Cd5STe4 (space group Cm), selenium replacing tellurium (Se_Te) (site 2 of 4), sublattice concentration 1/12 by HSE06@PBE → computed largest energy gap near the Fermi level 0.949 eV, computed highest occupied to lowest unoccupied eigenvalue gap 0.949 eV
Ba-Pt-Pd-Al compound BaPtPdAl2 (space group Cmme), (110) facet, 6.7 Å slab by DFT-r2SCAN (remark: doubtful) → near-Fermi-level density of states (DOS, window half-width ≈ 0.2 eV) 0.464 states/eV per atom
TiHf2NbO8 (titanium hafnium niobium oxide) (space group Cmmm), neutral interstitial lithium (Li_i), 24 atoms per supercell, pure elements as reference by DFT-PBEsol → energy of formation -0.52 eV
In2SnO5 (indium tin oxide) (space group Cmcm) by DFT-PBEsol → E_form -1.63 eV atom⁻¹
Sc3In2GaN6 (scandium indium gallium nitride) (space group P-3m1), carbon replacing nitrogen (C_N) (next to 3 Ga and 3 In), sublattice concentration 1/18 by r2SCAN+D3(BJ) → substitution energy 3.29 eV
Mg-Y-Ag compound MgY2Ag (space group P4/mmm), (110) facet, 7.8 Å slab by r2SCAN+SOC → workfunction 3.52 eV
HfRu2Si2 (hafnium ruthenium silicide) (space group I4/mmm), (100) facet, 8.1 Å slab by DFT-PBEsol → γ_surf 2.60 J m⁻²
CuHg2GaTe4 (space group I-42m), P substituting for Te, 1 in 16 by DFT-HSE06 → computed largest energy gap near the Fermi level 0.614 eV, computed highest occupied to lowest unoccupied eigenvalue gap 0.000 eV
Cr-Mo-Au compound Cr2MoAu12 (space group I4/m) by DFT-PBEsol → near-Fermi-level density of states (DOS, window half-width ≈ 0.4 eV) 0.615 states/eV per atom, spin polarization near EF 48.24 %, largest local spin magnetic moment μ_spin 3.459 μB, formation energy referenced to the I4/m phases of CrAu4 and MoAu4 -22.08 meV per atom
ZnIn2MnO6 (space group R3) by DD-r2SCANH → computed largest energy gap near the Fermi level 3.555 eV, computed highest occupied to lowest unoccupied eigenvalue gap 3.555 eV, largest local spin magnetic moment μ_spin 2.792 μB
RhAgP2O8 (space group P-1), neutral Ag-on-P antisite, 36-atom cell, from the pure elements by SevenNet-0 (machine-learned potential) → energy of formation 9.70 eV
Fe-Pt compound FePt2, thin film exposing the (10-10) face, around 13 angstroms thick, outermost iron swapped out for chromium by DFT-HSE06 → near-Fermi-level density of states (DOS, window half-width ≈ 0.2 eV) 0.430 states/eV per atom, spin polarization near EF -23.49 %, largest local spin magnetic moment μ_spin 3.690 μB
AgPbSeF (101) surface (space group P4/nmm), 11.2 Å slab by optB88-vdW (remark: doubtful: it includes the strain energy of another functional's geometry) → γ_surf 0.68 J m⁻²
MgSc2B6 (magnesium scandium boride) (space group P6/mmm), (10-10) facet, 4.7 Å slab by DFT-HSE06 → computed band gap 0.00 eV
Zr-Ru-Cu compound Zr5Ru4Cu (space group P4/mmm), (110) facet, 4.6 Å slab by DFT-PBEsol → γ_surf 1.96 J m⁻²
Cr2InCl6 (space group P-31m), (11-20) surface, 12.4 Å film by DFT-r2SCAN → mean nearest-neighbor separation 2.408 Å, separation of the film's two opposite outermost atomic planes 12.19 Å, minimum interatomic distance 2.322 Å
Fr11RbH4Cl8 (space group P3m1) by r2SCANh → computed largest energy gap near the Fermi level 3.631 eV, computed highest occupied to lowest unoccupied eigenvalue gap 3.631 eV
SnPt3Se8 (tin platinum selenide) (space group C2/m), neutral interstitial fluorine (F_i), 24-atom supercell by rVV10 (remark: doubtful: it relaxed to a cell whose proportions differ from the given one's by over 8%) → near-Fermi-level density of states (DOS, window half-width ≈ 0.4 eV) 0.234 states/eV per atom
Na2Li2NpO5 (sodium lithium neptunium oxide) (space group Cm) by HISS → computed band gap 5.09 eV
Ba2NH (space group P-3m1) by DFT-PBEsol → computed largest energy gap near the Fermi level 1.410 eV, computed highest occupied to lowest unoccupied eigenvalue gap 1.410 eV
Hf-Ru-Zn compound Hf4Ru5Zn (space group P4/mmm), neutral ruthenium on the zinc site (Ru_Zn), 40-atom supercell by DFT-PBEsol → near-Fermi-level density of states (DOS, window half-width ≈ 0.4 eV) 0.410 states/eV per atom
V-Cu compound VCu2 (space group I4/mmm) by r2SCAN+D3(BJ)-ATM → V/N 11.9 Å3/atom
antiperovskite MgCo3C (space group Pm-3m), In substituting for Mg, 25% In by r2SCAN+rVV10 → near-Fermi-level density of states (DOS, window half-width ≈ 0.4 eV) 0.766 states/eV per atom, spin polarization near EF -22.71 %, total spin magnetic moment of the cell 11.29 μB, largest local spin magnetic moment μ_spin 1.052 μB
Ti-Pt-Au compound TiPtAu (space group I4mm) by DFT-r2SCAN → unit-cell edge length a 3.359 Å, c lattice constant 8.584 Å
Ta2NbGe2 (tantalum niobium germanide) (space group P4/mbm), (100) facet, 3.4 Å slab by DFT-PBEsol → workfunction 4.52 eV
Sb4O7 (space group P-1) by DFT-PBEsol → energy at which optical absorption first reaches 10 per micrometre 2.998 eV, reflectivity at 589 nm 20.49 %, refractive index n (λ = 589 nm) 2.654, k at 589 nm 0.000, refractive index n (λ = 193 nm) 2.123, k at 193 nm 1.507
Ag-Cu compound Ag2Cu3 (space group I4/mmm) by r2SCAN+SOC → near-Fermi-level density of states (DOS, window half-width ≈ 0.2 eV) 0.285 states/eV per atom
Mg-Pd-Cu compound Mg6Pd2Cu (space group P-3m1), (11-20) facet, 6.9 Å slab by DFT-r2SCAN → mean nearest-neighbor separation 2.647 Å, separation of the film's two opposite outermost atomic planes 5.271 Å, minimum interatomic distance 2.539 Å
AuCrTe2 (gold chromium telluride) (space group R-3m), (10-10) facet, 5.7 Å slab by DFT-HSE06 → workfunction 4.99 eV
Pd2Si (space group P31m), In substituting for Si (site 2 of 2), 1 in 9 by MVS → near-Fermi-level density of states (DOS, window half-width ≈ 0.4 eV) 0.245 states/eV per atom
Ca-Mg compound Ca5Mg (space group P-6m2) by DFT-HSE06 (remark: doubtful: it includes the strain energy of another functional's geometry) → E_form 0.04 eV atom⁻¹
La-Au-Sn compound LaAuSn (space group F-43m), (110) facet, 9.7 Å slab by DFT-HSE06 → IP 3.52 eV